DFT results

- amorphous SiO2 with a surface OH density of 4.1 nm⁻², band of the Si-O stretch of OH bonded to Si (mixed with the bend of OH bonded to Si; motion of the slab's own bonds; the higher in wavenumber of 2 such; one mode per cell) at the reacting site after the step O-H* + O-SiMe2(NMe2)* → (O)2SiMe2* + HNMe2 (earlier: SiMe2(NMe2)2 binds at O-H and loses NMe2 as HNMe2), computational cell 1.5 nm² in area: rev-vdW-DF2 (remark: not checked against measurements; one small patch, and a learned potential made the glass; the product may have lower forms) surface-normal component of the infrared intensity per cell 26 km/mol
- β-Si3N4(0001) (NH2: 6.0 nm⁻², NH: 6.0 nm⁻²), band of the antisymmetric N-H stretch of NH2 bonded to Hf (the higher in wavenumber of 2 such; one mode per cell) at the reacting site before the step N-HfCl(NH2)2* + NH3 → N-Hf(NH2)3* + HCl (earlier: HfCl4 binds at N-H and loses Cl as HCl, then NH3 replaces the grafted group's Cl with NH2, releasing HCl (twice)), computational cell 1.5 nm² in area: DFT-PBEsol (remark: not checked against measurements) surface-normal component of the infrared intensity per cell 1.8 km/mol
- Si(100)-(2×1), with one NH2 and one H on each dimer, and every NH2 on the same side of the row, band of the C-H stretch of CH2 bonded to C and N (the higher in wavenumber of 2 such; 3 modes per cell) at the reacting site after the step N-H* + Hf(NEtMe)4 → N-Hf(NEtMe)3* + HNEtMe, 1.2 nm² cell: DFT-PBEsol (remark: not checked against measurements; the product may have lower forms; rough, from few k-points) total in-plane IR intensity per cell (both components added) 43 km/mol
- amorphous InGaZnO4 with a surface OH density of 6.9 nm⁻², band of the Zr-O stretch of O bonded to two Zn and Zr (one mode per cell) at the reacting site before the step O-ZrCl3* + H2O → O-ZrCl2(OH)* + HCl (earlier: ZrCl4 binds at O-H and loses Cl as HCl), computational cell 1.2 nm² in area: r2SCAN+rVV10 (remark: not checked against measurements; one small patch, and a learned potential made the glass; other bonds also changed, which the equation doesn't show) surface-normal component of the infrared intensity per cell 110 km/mol